Simulation summary

perite (BiClO2Pb)
functional: HSE06, with r2SCAN's spin-orbit correction
theoretical band gap in the photodiode: 2.89 eV

trigonal C2Na2Pd (P-3m1, No. 164)
functional: HSE06, with r2SCAN's spin-orbit correction
theoretical band gap in the photodiode: 1.42 eV

Mg2CdWO6 (R3)
functional: HSE06, with r2SCAN's spin-orbit correction
theoretical band gap in the photodiode: 4.17 eV

orthorhombic Ga2SrTe4 (Cccm, No. 66)
functional: HSE06, with r2SCAN's spin-orbit correction
theoretical band gap in the photodiode: 0.89 eV

monoclinic KO8S2Sc (C2/m, No. 12)
functional: HSE06, without spin-orbit coupling
theoretical band gap in the photodiode: 6.50 eV

triclinic BaFSbSe2 (P-1, No. 2)
functional: HSE06, with r2SCAN's spin-orbit correction
theoretical band gap in the photodiode: 1.79 eV

stibnite S3Sb2 (Pnma, No. 62)
functional: HSE06, with r2SCAN's spin-orbit correction
theoretical band gap in the photodiode: 1.76 eV

monoclinic Hf3O8Sn (P2, No. 3)
functional: HSE06, with r2SCAN's spin-orbit correction
theoretical band gap in the photodiode: 5.52 eV

tetragonal CuLi3O3 (P42/mnm, No. 136)
functional: HSE06, without spin-orbit coupling
theoretical band gap in the photodiode: 2.89 eV

cubic BiRhS (P213, No. 198)
functional: HSE06, with r2SCAN's spin-orbit correction
theoretical band gap in the photodiode: 0.81 eV

orthorhombic Al2Se4Sr (Cccm, No. 66)
functional: HSE06, with r2SCAN's spin-orbit correction
theoretical band gap in the photodiode: 4.06 eV

cubic perovskite O3PaRb
functional: HSE06, with r2SCAN's spin-orbit correction
theoretical band gap in the photodiode: 4.29 eV